Computed values

| Formula | Symmetry | System | Method | Remark | Result |
|---|---|---|---|---|---|
| Hf6TiC5N2 | Cm | neutral N vacancy (next to 3 Hf and 3 Ti), 42-atom cell | r2SCAN+rVV10 | doubtful: the average over energy may be far from the value at the Fermi level itself, and can even change the other way | N(E) within ~0.4 eV of EF 0.164 states/eV per atom |
| As2SSe2 | C2/m | Sb substituting for Se (3-fold site), 1 in 12 | DFT-LDA | doubtful: it includes the strain energy of another functional's geometry | ΔE_sub 1.00 eV |
| Sc4Ru3Fe | I4/mmm | (100) surface, 11.2 Å film | HSE | - | N(E) within ~0.2 eV of EF 0.384 states/eV per atom; highest spin magnetic moment among all atomic sites 3.381 Bohr magnetons |
| tetragonal Cs3MnI5 | #140 | - | GGA-PBEsol | - | highest spin magnetic moment among all atomic sites 4.309 Bohr magnetons |